Computed values

crystal, symmetry, method, ΔHf [eV/atom]
PbMn(PO₄)₂, C2/m, r²SCAN+U, -2.21
CaYPd₈B₂, P6/mmm, DFT-r2SCAN, -0.61
Cs₃ErY₂S₆, C2/m, r²SCAN+rVV10, -2.18
PdAsS, Pbcn, r²SCAN+rVV10, -0.38
CaLa₃In₄, P4/mmm, DFT-r2SCAN, -0.62
MnRu3Ir12, P4/mmm, DFT-r2SCAN, -0.09
FrYHgSe₃, Cmcm, r²SCAN+rVV10, -1.44
TiVGeC, P3̄m1, DFT-r2SCAN, -0.71
ordered Ta₄.₅Nb₀.₅Se₀.₅S₁.₅, P4mm, r²SCAN+rVV10, -0.59
MgRuSi, Pnma, DFT-r2SCAN, -0.52
Y8GaSe4S3, R-3m, DFT-r2SCAN, -1.99
Ti₅Ir, Cmmm, DFT-r2SCAN, -0.36
CsTi(C₂O₄)₂·5H₂O, P2₁/m, r²SCAN+U+rVV10, -1.42
Ca₃YZr₂As₆, C2/m, DFT-r2SCAN, -1.43
Pd₈Sb₂P, C2/m, DFT-r2SCAN, -0.44
AuInAs2, C2/m, DFT-r2SCAN, -0.16